Calculated properties

r²SCAN predicts that Mg2Cd15Al2Si6O32 (space group P-1) has a D_calc of 5.59 g/cm3, an energy relative to competing phases of 51 meV/atom and an E_coh per atom of 4.67 eV/atom.
r²SCAN gives UCrC2 (uranium chromium carbide) (space group Pnma) a D_calc of 11.12 g/cm3, an energy relative to competing phases of 16 meV/atom, an E_coh per atom of 6.25 eV/atom and a DOS at the Fermi level of 0.42 per eV per atom.